{"formula": "protonolysis reaction SiH3N(CH3)2(g) + CH3SH(g) → SiH3SCH3(g) + HN(CH3)2(g)", "xc": "ωB97X-D3(BJ)", "activation entropy at 298 K and 1 bar relative to the separated reactants on the singlet surface [J/(mol K)]": -168.1, "ZPVE term in the enthalpy barrier for the singlet channel with respect to infinitely separated reactants [kJ/mol]": 3.0}